Computed values

Formula & Functional & Remark & Percentage of In atoms with coordination number 4 [%] & Percentage of In atoms with coordination number 5 [%] & Percentage of In atoms with coordination number 6 [%] & Percentage of In atoms with coordination number 7 [%] \\
\hline
amorphous In_5Sc_1O_x & r2SCAN & a learned potential made the glass; not checked against measurements & 0 & 36 & 61 & 3 \\
amorphous In-Sb oxide (In:Sb = 5:1) & r2SCAN & a learned potential made the glass; not checked against measurements & 4 & 38 & 55 & 3 \\
amorphous InGaZnO4 & r2SCAN & a learned potential made the glass & 3 & 47 & 49 & 1 \\
a-InHfZnO_x (In:Hf:Zn = 3:1:2) & r2SCAN & a learned potential made the glass; not checked against measurements & 2 & 37 & 59 & 2 \\